Q: What does r²SCAN give for rhombohedral Al4As3BSb2 (R3m, no. 160)?
A: The cell volume per atom is 23.7 A^3/atom.

Task: estimate the r²SCAN result for RbNa2BN2 (I4/mmm).
Answer: mass density 3.003 g/cm³, avg. NN distance r_NN 2.004 angstrom, cell parameter a 4.346 angstrom, length of lattice vector c 9.973 angstrom and average of the 20 shortest interatomic distances from the Rb site 3.279 angstrom